Computed values

| crystal | symmetry | system | functional | remark | ΔE_f [eV] |
|---|---|---|---|---|---|
| ordered In₀.₅Al₀.₅P | P3m1 | point defect V_{In}⁰ (site 1 of 2), pure-element reservoirs, 32-atom supercell | PBE+D4 | doubtful | 3.7 |
| NbMo₃As₄ | Pm | point defect As_{Mo}⁰ (site 2 of 3), -1% biaxial strain in the (001) plane of the ordered structure, 32-atom supercell, referenced to the pure elements | SevenNet-0 (machine-learned potential) | - | 1.5 |